Calculated properties

Calculations on 4H-SiC, doped with 10^18.8 cm⁻³ Al, grown at 1950 °C with anion share 0.9 and 10^−1 bar of hydrogen with VASP (PBEsol) (remark: hydrogen from H2 or its compound with the anion, whichever gives it the lower chemical potential) yield a common logarithm of the number of holes per cubic centimeter of 18.08, a log10 of the compensating charge concentration in cm⁻³ of 14.31 and a supersaturation (μ − μ_sat) of -1.19 eV. Calculations on InAs with a GaAs content of 47% and beryllium doping of 10^19.3 cm⁻³, for a growth temperature of 900 °C and an anion share of 0.6 with VASP (PBEsol with hybrid band edges) yield a common logarithm of the number of holes per cubic centimeter of 19.30, a log10 of the compensating charge concentration in cm⁻³ of 16.95, a decimal logarithm of the solubility in atoms per cubic centimetre of 19.89 and a supersaturation (μ − μ_sat) of -0.268 eV. Calculations on Ge, doped with 10^19.7 cm⁻³ Ga, grown at 900 °C with HSE (25% exact exchange in Si, 33% in Ge) defect energies with mass action yield a common logarithm of the number of holes per cubic centimeter of 19.70 and a supersaturation (μ − μ_sat) of -0.669 eV. Calculations on SnS grown in a hydrogen ambient (10^−2.5 bar, 600 °C, anion share 1) with K at a doping level of 10^20.2 cm⁻³ and given a post-growth anneal at 275 °C with VASP (PBEsol with hybrid band edges) (remark: hydrogen from H2 or its compound with the anion, whichever gives it the lower chemical potential) yield a common logarithm of the number of holes per cubic centimeter of 20.20, an acceptor transition level relative to the VBM of 0.00140 eV, a decimal logarithm of the solubility in atoms per cubic centimetre of 19.83 and a supersaturation (μ − μ_sat) of 0.143 eV. Calculations on P-doped ZnTe (10^19 cm⁻³) grown at 700 °C with an anion share of 0.1 with VASP (PBEsol) yield a common logarithm of the number of holes per cubic centimeter of 19.00, a log10 of the compensating charge concentration in cm⁻³ of 13.02, a decimal logarithm of the solubility in atoms per cubic centimetre of 20.05 and a supersaturation (μ − μ_sat) of -0.437 eV. Calculations on CuGaSe₂ with 10^16 beryllium dopant atoms per cubic centimetre, synthesized at 950 °C with the anion share set to 1 and the copper share to 0.83 with HSE (33% exact exchange) defect energies with mass action yield a common logarithm of the number of holes per cubic centimeter of 19.62, a log10 of the compensating charge concentration in cm⁻³ of 17.65 and a supersaturation (μ − μ_sat) of -1.15 eV. With HSE06 defect energies with mass action, we obtain for Nb-doped WSe₂ (10^20.7 cm⁻³) grown at 1100 °C with an anion share of 0.5 a common logarithm of the number of holes per cubic centimeter of 20.70 and a supersaturation (μ − μ_sat) of -0.228 eV. Calculations on GaAs, doped with 10^19 cm⁻³ Zn, grown at 850 °C with anion share 0.5 and 10^−1 bar of hydrogen, annealed at 450 °C with our DFT code (r2SCAN) yield a common logarithm of the number of holes per cubic centimeter of 19.00, an acceptor transition level relative to the VBM of 0.0222 eV, a decimal logarithm of the solubility in atoms per cubic centimetre of 20.62 and a supersaturation (μ − μ_sat) of -0.826 eV. With VASP (PBEsol with hybrid band edges), we obtain for a crystal of silicon grown at 1200 °C with boron impurities at a density of 10^18.9 cm⁻³ a common logarithm of the number of holes per cubic centimeter of 18.90, a log10 of the compensating charge concentration in cm⁻³ of 13 and a supersaturation (μ − μ_sat) of -0.466 eV. With HSE (33% exact exchange) defect energies in mass action, we obtain for Zn-doped GaAs (10^18.5 cm⁻³) grown at 850 °C with an anion share of 0 a common logarithm of the number of holes per cubic centimeter of 18.50 and a log10 of the compensating charge concentration in cm⁻³ of 13.6. With VASP (PBEsol), we obtain for cubic BN, doped with 10^19.2 cm⁻³ Be, grown at 1400 °C with anion share 1 and 10^−3.5 bar of hydrogen, annealed at 575 °C (remark: hydrogen from H2 or its compound with the anion, whichever gives it the lower chemical potential) a common logarithm of the number of holes per cubic centimeter of 18.57, an acceptor transition level relative to the VBM of 0.174 eV and a supersaturation (μ − μ_sat) of -0.155 eV. With VASP (PBEsol with hybrid band edges), we obtain for GaP doped to 10^18.3 cm⁻³ with magnesium and grown at 900 °C in 10^0 bar of hydrogen with the anion chemical potential a fraction 0.6 of the way from the anion-poor to the anion-rich limit a common logarithm of the number of holes per cubic centimeter of 18.15, an acceptor transition level relative to the VBM of 0.0392 eV, a log10 of the compensating charge concentration in cm⁻³ of 17.01 and a supersaturation (μ − μ_sat) of 0.105 eV. Calculations on GaSb grown in a hydrogen ambient (10^−1 bar, 550 °C, anion share 0.75) with Zn at a doping level of 10^19.56 cm⁻³ and given a post-growth anneal at 400 °C with VASP (PBEsol with hybrid band edges) yield a common logarithm of the number of holes per cubic centimeter of 19.56, an acceptor transition level relative to the VBM of 0.0107 eV, a log10 of the compensating charge concentration in cm⁻³ of 15.45 and a supersaturation (μ − μ_sat) of -0.331 eV. With VASP (PBEsol with hybrid band edges), we obtain for WS₂ grown in a hydrogen ambient (10^−4 bar, 600 °C, anion share 1) with Ta at a doping level of 10^20.7 cm⁻³ and given a post-growth anneal at 600 °C (remark: hydrogen from H2 or its compound with the anion, whichever gives it the lower chemical potential) a common logarithm of the number of holes per cubic centimeter of 20.70, an acceptor transition level relative to the VBM of 0.203 eV and a supersaturation (μ − μ_sat) of 0.601 eV. With HSE06 defect energies in mass action, we obtain for the 4H polytype of SiC containing 10^20.24 Al dopant atoms/cm³ after 2200 °C growth in a 10^−1 bar hydrogen ambient with anion share 1 followed by annealing at 1200 °C (remark: hydrogen from H2 or its compound with the anion, whichever gives it the lower chemical potential) a common logarithm of the number of holes per cubic centimeter of 19.28, a decimal logarithm of the solubility in atoms per cubic centimetre of 20.30 and a supersaturation (μ − μ_sat) of -0.0581 eV. With VASP (PBEsol with hybrid band edges), we obtain for ZnTe with a CdTe content of 35% and arsenic doping of 10^17.8 cm⁻³, for a growth temperature of 1000 °C and an anion share of 0.25 a common logarithm of the number of holes per cubic centimeter of 17.64, an acceptor transition level relative to the VBM of 0.0577 eV, a log10 of the compensating charge concentration in cm⁻³ of 16.03 and a supersaturation (μ − μ_sat) of -0.776 eV. With our DFT code (r2SCAN), we obtain for InP, doped with 10^18 cm⁻³ Mg, grown at 600 °C with anion share 0.7 and 10^−4 bar of hydrogen, annealed at 600 °C a common logarithm of the number of holes per cubic centimeter of 17.92, an acceptor transition level relative to the VBM of 0.0331 eV, a log10 of the compensating charge concentration in cm⁻³ of 14.13 and a supersaturation (μ − μ_sat) of -0.238 eV. With VASP (PBEsol), we obtain for a crystal of silicon grown at 1200 °C with gallium impurities at a density of 10^19.3 cm⁻³ a common logarithm of the number of holes per cubic centimeter of 19.30, an acceptor transition level relative to the VBM of 0.0362 eV, a log10 of the compensating charge concentration in cm⁻³ of 14.03, a decimal logarithm of the solubility in atoms per cubic centimetre of 20.35 and a supersaturation (μ − μ_sat) of -0.367 eV. With our DFT code (r2SCAN), we obtain for BAs, doped with 10^19.34 cm⁻³ Be, grown at 900 °C with anion share 1 and 10^0 bar of hydrogen a common logarithm of the number of holes per cubic centimeter of 19.34, an acceptor transition level relative to the VBM of 0.0464 eV, a decimal logarithm of the solubility in atoms per cubic centimetre of 19.52 and a supersaturation (μ − μ_sat) of -0.0882 eV. Calculations on Ag-doped SnSe (10^17 cm⁻³) grown at 300 °C with an anion share of 1 with VASP (PBEsol) yield a common logarithm of the number of holes per cubic centimeter of 19.51, an acceptor transition level relative to the VBM of 0.00487 eV and a supersaturation (μ − μ_sat) of -0.251 eV. With VASP (PBEsol with hybrid band edges), we obtain for niobium-doped WS₂ containing 30 mol% MoS₂, with a dopant concentration of 10^19.5 cm⁻³, after growth in 10^−4 bar of hydrogen at 900 °C and anion share 1 followed by annealing at 550 °C (remark: hydrogen from H2 or its compound with the anion, whichever gives it the lower chemical potential) a common logarithm of the number of holes per cubic centimeter of 18.29, an acceptor transition level relative to the VBM of 0.184 eV and a supersaturation (μ − μ_sat) of -0.496 eV. Calculations on GaSe with an InSe content of 30% and cadmium doping of 10^16.25 cm⁻³, for a growth temperature of 460 °C and an anion share of 1 with VASP (PBEsol with hybrid band edges) yield a common logarithm of the number of holes per cubic centimeter of 15.94, an acceptor transition level relative to the VBM of 0.154 eV, a log10 of the compensating charge concentration in cm⁻³ of 15.45 and a supersaturation (μ − μ_sat) of 0.117 eV. Calculations on Be-doped GaAs (10^20.65 cm⁻³) grown at 900 °C with an anion share of 0.7 with HSE (33% exact exchange) defect energies in mass action yield a common logarithm of the number of holes per cubic centimeter of 20.42 and a supersaturation (μ − μ_sat) of 0.308 eV. With our DFT code (r2SCAN), we obtain for Li-doped SnSe (10^19.3 cm⁻³) grown at 625 °C with an anion share of 0.7 a common logarithm of the number of holes per cubic centimeter of 20.10, a log10 of the compensating charge concentration in cm⁻³ of 15.23, a decimal logarithm of the solubility in atoms per cubic centimetre of 20.36 and a supersaturation (μ − μ_sat) of -0.267 eV. With our DFT code (r2SCAN), we obtain for SiGe grown at 900 °C with 5% Ge and Al doping of 10^19.23 cm⁻³ a common logarithm of the number of holes per cubic centimeter of 19.23 and a decimal logarithm of the solubility in atoms per cubic centimetre of 19.45. Calculations on magnesium-doped GaAs containing 40 mol% GaP, with a dopant concentration of 10^18.27 cm⁻³, after growth in 10^−1 bar of hydrogen at 1000 °C and anion share 0.65 followed by annealing at 475 °C with our DFT code (r2SCAN) yield a common logarithm of the number of holes per cubic centimeter of 18.20, a log10 of the compensating charge concentration in cm⁻³ of 14.21 and a supersaturation (μ − μ_sat) of -0.595 eV. Calculations on Zn-doped (10^16 cm⁻³) CuAlO₂ alloyed with 17% CuGaO₂ and grown at 1100 °C with an anion share of 1 and a Cu share of 1 with our DFT code (r2SCAN) yield a common logarithm of the number of holes per cubic centimeter of 19.51, a log10 of the compensating charge concentration in cm⁻³ of 14.86, a decimal logarithm of the solubility in atoms per cubic centimetre of 20.36 and a supersaturation (μ − μ_sat) of -1.20 eV. Calculations on Zn-doped GaSe (10^16.5 cm⁻³) grown at 900 °C with an anion share of 0 with VASP (PBEsol with hybrid band edges) (remark: an upper limit) yield a common logarithm of the number of holes per cubic centimeter of 0.0000. With our DFT code (r2SCAN), we obtain for MoS2, doped with 10^19.5 cm⁻³ Nb, grown at 1100 °C with anion share 0.85 a common logarithm of the number of holes per cubic centimeter of 19.04, an acceptor transition level relative to the VBM of 0.0980 eV and a supersaturation (μ − μ_sat) of -0.906 eV. Calculations on As-doped CdTe (10^17.3 cm⁻³) grown at 500 °C with an anion share of 0.1 with VASP (PBEsol with hybrid band edges) yield a common logarithm of the number of holes per cubic centimeter of 16.52, an acceptor transition level relative to the VBM of 0.0729 eV, a decimal logarithm of the solubility in atoms per cubic centimetre of 17.88 and a supersaturation (μ − μ_sat) of -0.138 eV. With VASP (PBEsol), we obtain for zinc-doped GaP containing 5 mol% AlP, with a dopant concentration of 10^15.15 cm⁻³, after growth in 10^−1 bar of hydrogen at 475 °C and anion share 0.55 followed by annealing at 475 °C a common logarithm of the number of holes per cubic centimeter of 15.15, a decimal logarithm of the solubility in atoms per cubic centimetre of 19.47 and a supersaturation (μ − μ_sat) of -1.15 eV. With VASP (PBEsol with hybrid band edges), we obtain for BP, doped with 10^19 cm⁻³ Be and 10^15.37 cm⁻³ N, grown at 1100 °C with anion share 0.5 and 10^−1 bar of hydrogen, annealed at 600 °C a common logarithm of the number of holes per cubic centimeter of 18.76, an acceptor transition level relative to the VBM of 0.0792 eV and a supersaturation (μ − μ_sat) of 0.470 eV.